Crystal; Symmetry; System; Functional; Computed VBM–CBM gap [eV]
Pd3In; Pm-3m; (110) biaxial strain, ε = +2.4%; HSE06 hybrid DFT; 0.0